Crystal & Space group & Functional & Formation energy [eV/atom] \\
\hline
RaThO3 & Pm-3m, cubic & r2SCAN+rVV10 & -3.57 \\
MoTeO6 & R-3, rhombohedral & r2SCAN+U & -1.42 \\
Gd3MgHO5 & Cmc2_1, orthorhombic & DFT (r2SCAN) & -3.08 \\
cubic BaPtAs & - & DFT (r2SCAN) & -1.16 \\
ZrGeSi & Cmcm, orthorhombic & DFT (PBEsol) & -0.73 \\
MoMn2FeSn8 & P422, tetragonal & DFT (r2SCAN) & 0.06 \\
Be2Ge3As2Te & P-4m2 & r2SCAN+rVV10 & -0.22 \\
Li6PbZnF12 & R-3 & r2SCAN+rVV10 & -2.80 \\